Q: What does r2SCAN+rVV10 give for the etch step (*F)2(*O)2(*OH)Zn → the surface without it + ZnF2(g) (ZnF2 leaving; once the site has reacted with 2 HF) on amorphous InGaZnO$_4$ at zero adsorbate coverage (simulation cell with a 1.16 nm² cross-section parallel to the surface) (remark: not checked against measurements; one patch of a glass that a learned potential made; other bonds change too)?
A: The reaction energy (to the separated products) is 3.05 eV.

Q: What does rev-vdW-DF2//r2SCAN+rVV10 give for the etch step (*Si)3SiF + H2O(g) → (*Si)2SiF(OH) + *SiH (H2O breaking the Si-Si back bond) on Si(111), with one F on each top Si atom (1.15 nm² cell) (remark: r2SCAN+rVV10 missed its lab check on barriers)?
A: The activation barrier (from the adsorbed state) is 1.41 eV, the transition-state energy (relative to the separated reactants) is 1.19 eV, the reverse barrier is 1.42 eV and the overall barrier (largest rise from any state to a later one) is 1.41 eV.

Q: What does rev-vdW-DF2 on r2SCAN+rVV10 geometries give for the reaction Si-O + HF → Si-F + H-O of one molecule with one Si-O bond in densified vitreous SiO$_2$ (site selected as typical, Si–O distance 1.63 Å, first shell of 4 O for the attacked Si and 2 Si for the leaving O, Si–O–Si = 131°) (remark: the same calculation in r2SCAN+rVV10 missed its lab check on reaction energies; the glass is a bond-switching model)?
A: The reaction energy (from the free gas and the empty glass, negative if favourable) is 0.48 eV.

Q: What does r2SCAN+rVV10 give for the reaction O-H* + GaMe3 → O-GaMe2* + CH4 (first ligand exchange) on hydroxylated monoclinic HfO2(001), with 7.6 bridging OH per nm² (calculated in a cell of 1.06 square nanometers)?
A: The zero-point correction to the activation barrier (from the adsorbed state) is -0.11 eV, the zero-point correction to the transition-state energy (relative to the separated reactants) is -0.04 eV, the zero-point correction to the adsorption energy before reaction is 0.06 eV and the zero-point correction to the reaction energy (from the separated reactants to the separated products) is 0.03 eV.

Q: What does ωB97X-D3(BJ) give for gaseous VO(OH)⁻ (quartet, anion of: hydroxooxovanadium)?
A: The Hirshfeld charge on the V atom is -0.08 e, the Hirshfeld charge on the lone O on the central V is -0.56 e, the Hirshfeld charge on the hydroxo ligand is -0.35 e, the Hirshfeld spin population on the V atom is 3.04, the Hirshfeld spin population on the lone O on the central V is -0.08 and the Hirshfeld spin population on the hydroxo ligand is 0.03.

Task: estimate the rev-vdW-DF2 result for F adlayer on the Ru(0001) surface (1.02 nm² of surface per periodic cell).
Answer: work function (1.0 per nm²) 5.42 eV, mean Bader charge per adsorbate (1.0 per nm²) -0.64 e, work function (3.9 per nm²) 5.86 eV, mean Bader charge per adsorbate (3.9 per nm²) -0.63 e, work function (5.9 per nm²) 6.26 eV and mean Bader charge per adsorbate (5.9 per nm²) -0.62 e

Q: What does r2SCAN+rVV10//rev-vdW-DF2 give for cyclo[CH2CH2CHCHCH] adsorbed on Ir(211) (remark: the same calculation in rev-vdW-DF2 missed its lab check)?
A: The formation energy (against CH4(g) and H2(g)) is 3.00 eV.